Simulation summary

compound & space group & functional & ΔE$_{f}$ [eV per atom] \\
\hline
Y$_{2}$HgO$_{2}$Cl$_{4}$ & P2$_{1}$ & r²SCAN & -2.53 \\
Cs$_{2}$TlI$_{7}$ & I4/mmm & r²SCAN+rVV10 & -0.78 \\
Ba2ScRuO6 & Fm-3m, #225 & r²SCAN & -2.77 \\
low-temperature monoclinic Sr$_{3}$Cr$_{2}$O$_{8}$ & - & r²SCAN+U & -2.67 \\
Li$_{2}$MgCl$_{4}$ & I$\bar{4}$2m & HSEsol & -1.95 \\
CsMnAu4Ga3 & P1 & r²SCAN & -0.29 \\
Cs$_{2}$CuAlCl$_{6}$ & I$\bar{4}$2m & PBE & -1.59 \\
MgZnF4 & I41/a & r²SCAN+rVV10 & -3.16 \\
GeSeS & Pm & r²SCAN+D4 & -0.30 \\
CaHAsO4·2H2O & Cc & r²SCAN+rVV10 & -1.60 \\
CoGeTe & P2$_{1}$/c & r²SCAN & -0.13 \\
KNaO & P6$_{3}$/mmc & r²SCAN & -1.20 \\